Σ7 (321)[-111] symmetric tilt grain boundary in bcc Mo, loaded normal to the GB at 0 K, lateral dimensions fixed, 30-site bicrystal, minimum width 2.7 Å, GB spacing 13 Å, 450 eV cutoff, strain relative to the clean bicrystal length, tension positive
functional: DFT-PBEsol
normal stress under 0% tensile strain: 0.5 GPa
normal stress under 3% tensile strain: 10.1 GPa
normal stress under 6% tensile strain: 18.1 GPa
normal stress under 9% tensile strain: 24.1 GPa
normal stress under 10.5% tensile strain: 26.1 GPa
normal stress under 11.25% tensile strain: 23.4 GPa